DFT results

O vacancy in the near-interface region of amorphous Al$_2$O$_3$ on (001)-oriented bixbyite In$_2$O$_3$, 0.0 Å into the bixbyite In2O3 from interface 1, at a site bonded to 1 Al + 2 In by HSE06 (remark: one site in one model; not converged with the cell's size; this method missed its lab check) → Hubbard U of the defect level, U_eff, with q = +1 as the middle charge state -0.70 eV
amorphous In-Zn oxide (In:Zn = 2:1), Zn atom (neighbours O at 1.86, 1.98, 2.03 and 2.15 Å; H at 1.75 Å; nearest metal Zn at 3.04 Å; 1.75 Å from the defect) at interstitial H (charge 0; as H on metal; nearest metals Zn at 1.7 Å, In at 2.1 Å, Zn at 3.0 Å, Zn at 3.3 Å and In at 3.4 Å) by HSE06 on r2SCAN geometries (remark: a learned potential made the glass; the structure isn't a minimum in HSE06; this form is never the stable one in HSE06) → s-orbital spin population in the atom's PAW sphere -0.018 electrons, atomic p spin population (PAW sphere) 0.003 electrons, d component of the site-projected spin magnetisation (PAW sphere) 0.081 electrons
W(CO)$_6$(ads) on clean Co(0001), coverage 1.19 per nm², reacted: split into WC5O5 (on Co) and CO (on Co), 1 W-C bond opened by rev-vdW-DF2 (remark: the same calculation in r2SCAN+rVV10 missed its lab check; other products may be lower) → reactive adsorption energy from the gas (negative if exothermic) -2.81 eV
clean (111) facet of bixbyite-structured In$_2$O$_3$, surface In atom (bonded to 6 O; 1.1 Å below the surface's top heavy atom; one of 3 alike) by PBEsol ΔSCF on r2SCAN+rVV10 geometries → ΔE$_B$(In 3d5/2) relative to the substrate line -0.14 eV